## ScAlCO in R-3m
optB86b-vdW results
formation energy per atom: -1.85 eV/atom

## BaSrSn2P2 in P4mm
DFT (r2SCAN) results
formation energy per atom: -0.85 eV/atom

## Y2Cl3 in C2/m
r2SCAN+D4 results
formation energy per atom: -2.22 eV/atom

## Y₄SiBi₃ in I4/mmm, No. 139
DFT (r2SCAN) results
formation energy per atom: -0.94 eV/atom

## Li₂BeH₄ in I4̄, No. 82
r2SCAN+rVV10 results
formation energy per atom: -0.30 eV/atom

## InNb2NCl2 in P-3m1
DFT (PBEsol) results
formation energy per atom: -0.97 eV/atom

## GeF3 in P21
PBE0 results
formation energy per atom: -2.35 eV/atom

## Ni₃CdSnS₂ in R3̄m, No. 166
DFT (r2SCAN) results
formation energy per atom: -0.43 eV/atom

## AgZnAuI4 in I-4
DFT (r2SCAN) results
formation energy per atom: -0.37 eV/atom

## Ca3Pb4Ge in I4/mcm
DFT (r2SCAN) results
formation energy per atom: -0.44 eV/atom

## BaIn₂Br₄ in I4̄2d, No. 122
r2SCAN+rVV10 results
formation energy per atom: -1.48 eV/atom

## ordered LiHg₀.₅Zn₀.₅ in Fm3̄m, No. 225
r2SCAN+rVV10 results
formation energy per atom: -0.24 eV/atom

## YThPt₂Ge₄ in Immm, No. 71
DFT (r2SCAN) results
formation energy per atom: -0.95 eV/atom

## Be2ThTe2Se2 in Cccm
DFT (r2SCAN) results
formation energy per atom: -1.01 eV/atom

## YNiRh₂Si₂ in Imma, No. 74
r2SCAN+rVV10 results
formation energy per atom: -1.01 eV/atom

## Ca₂ScO₃ in C2/m, No. 12
DFT (r2SCAN) results
formation energy per atom: -3.15 eV/atom

## Nb₂O₅ in Cmm2, No. 35, no spin
DFT (r2SCAN) results
formation energy per atom: -2.87 eV/atom
expt.: Nb2O5 (phase not stated): formation enthalpy = -462.96 kcal/mol (298 K)

## Mo₂BH in Cmcm, No. 63
DFT (r2SCAN) results
formation energy per atom: -0.20 eV/atom

## GeS2 in Cmc21
DFT (r2SCAN) results
formation energy per atom: -0.36 eV/atom
expt.: GeS2 (phase not stated): formation enthalpy = -125.4 kJ/mol (298 K)

## ZnCN₂ in R3m, No. 160
DFT (r2SCAN) results
formation energy per atom: -0.14 eV/atom

## Sr₃WO₆ in R3̄, No. 148
DFT (r2SCAN) results
formation energy per atom: -2.97 eV/atom

## Ni₁₁P₅ in R3, No. 146
DFT (r2SCAN) results
formation energy per atom: -0.40 eV/atom

## Rb₆Cd₈O₁₁ in C2/c, No. 15
DFT (r2SCAN) results
formation energy per atom: -1.24 eV/atom

## Tl₃(BH₄)Br₂ in C222, No. 21
r2SCAN+rVV10 results
formation energy per atom: -0.41 eV/atom